a Si vacancy with added 4 H near the interface of HfO2/SiO2 on Si0.75Ge0.25(001) strained to Si, 3.1 Å into the Si0.75Ge0.25 from interface 1, the upper (001) face of Si0.75Ge0.25 against SiO2 | HISS (remark: one site in one model; not checked against measurements) | binding energy (positive if bound) relative to 4 free H atoms (charge 0 before and after) 13.14 eV | binding energy (positive if bound) relative to 4 free H atoms (Fermi level at the VBM of Si0.75Ge0.25) 13.03 eV
a C vacancy with added 4 H near the interface of nitrided SiO2 on the polar faces of 4H-SiC, 3.8 Å into the 4H-SiC from interface 1, the Si face, (0001), of 4H-SiC against nitrided SiO2 | DFT (r2SCAN) (remark: one site in one model; not checked against measurements) | binding energy (positive if bound) relative to 4 free H atoms (charge +2 before and after) 8.02 eV | binding energy (positive if bound) relative to 4 free H atoms (charge +1 before and after) 7.98 eV | binding energy (positive if bound) relative to 4 free H atoms (charge 0 before and after) 9.85 eV | binding energy (positive if bound) relative to 4 free H atoms (Fermi level at the VBM of 4H-SiC) 8.02 eV | binding energy (positive if bound) relative to 4 free H atoms (Fermi level at mid-gap of 4H-SiC) 9.84 eV | binding energy (positive if bound) relative to 4 free H atoms (Fermi level at the CBM of 4H-SiC) 8.85 eV